We ran RPBE on interstitial C at the Σ5 (310)[001] symmetric tilt grain boundary in L12 Al3Sc (one solute atom per 1.06 nm²) (remark: not checked against measurements) and found that its minimum segregation energy over all sites, referenced to an interstitial site in bulk Al3Sc (negative = attractive) is -0.75 eV.